DFT results

formula; symmetry; system; theory; remark; result
Cs2CuAs; Cmcm, #63; -; PBEsol; -; "hole effective mass mh* harmonically averaged over directions 0.913 m_0; shear modulus (VRH average) 5.82 GPa; polycrystalline Young's modulus (Hill) 15.77 GPa; highest zone-center phonon frequency of the computed cell 275.2 cm-1; Poisson's ratio (Hill) 0.355; vL (polycrystal) 2.271 km/s"
InSiTe3; P-31m, #162; 2D slab, 2 monolayers; PBEsol+D3; -; hole effective mass mh* harmonically averaged over directions 0.284 m_0
Bi4Y3InO12; P1; -; r2SCAN; doubtful; hole effective mass mh* harmonically averaged over directions 4.041 m_0
Mg3CdTi4N8; P1; -; r2SCAN; -; hole effective mass mh* harmonically averaged over directions 0.958 m_0
Te4AsP3S2; Cm, #8; -; LDA; doubtful; "hole effective mass mh* harmonically averaged over directions 0.223 m_0; ΔE_mix vs. R-3m Te2As2S and R-3m Te2P2S 5.012 meV/atom"
BaCuO4; P-1, #2; -; r2SCAN; doubtful; hole effective mass mh* harmonically averaged over directions 2.759 m_0
AgAlSSe; Cc; -; rMS-RPBEl; -; hole effective mass mh* harmonically averaged over directions 0.637 m_0
Mg2Ge2PAs3; C2; -; PBEsol+D3; -; hole effective mass mh* harmonically averaged over directions 0.171 m_0
BaHBr2; P2/m, #10; -; PBEsol; doubtful; hole effective mass mh* harmonically averaged over directions 0.877 m_0
Cu4In4SeS7; Imm2, #44; -; r2SCAN; doubtful: the gap is so narrow that the bands may be inverted; hole effective mass mh* harmonically averaged over directions 0.283 m_0
BeSiSb2; I-42d, #122; -; r2SCAN; -; hole effective mass mh* harmonically averaged over directions 0.170 m_0
CsRbNb2N4; F-43m, #216; -; r2SCAN; doubtful; hole effective mass mh* harmonically averaged over directions 0.505 m_0